| Formula | Symmetry | Case | Functional | Remark | Result | experiment |
|---|---|---|---|---|---|---|
| Hf2S2SeTe | Pm | two-dimensional crystal, 1 layer | PBE+D3(BJ) | - | enthalpy of formation -1.3 eV/atom | - |
| ZnCdP2O6 | R3 | - | PBE+D3 | - | average volume per atom 14 A^3/atom | - |
| Ca4I5Br3 | Cm | - | r2SCAN | - | enthalpy of formation -2.1 eV/atom | - |
| PtPdSe4 | P2_1/c | substitutional P impurity at the Se site (site 2 of 2), 1 in 16 | LDA | doubtful: it includes the strain energy of another functional's geometry | energy of substitution -0.5 eV | - |
| Hf5ZrNi3Pt3Ge6 | Pmm2 | - | PBEsol | - | D_calc 11.38 g/cm^3; mean nearest-neighbour distance 2.569 Å; cell parameter a 4.199 Å; unit-cell edge length b 4.200 Å; length of lattice vector c 18.05 Å; mean interatomic distance between zirconium and its 4 nearest neighbouring atoms 2.544 Å | - |
| 3R-tungsten disulphide | R3m | two-dimensional crystal, 2 layers | PBE | - | calculated direct band gap 1.850 eV | bulk WS2 (3R, R3m): smallest direct gap 2.06 eV (77 K, A exciton transition energy, exciton binding not added) |
| Ag2HfWS6 | R3 | neutral antisite Hf on the Ag sublattice (6-fold site), 30-atom cell | PBE | - | average nearest-neighbor outward relaxation at the defect site -0.091 Å; largest displacement of a host atom 0.470 Å | - |
| Hf2Ti4C3N3 | Cm | - | r2SCAN | - | average DOS within approximately ±0.4 eV of the Fermi level 0.285 states/eV per atom | - |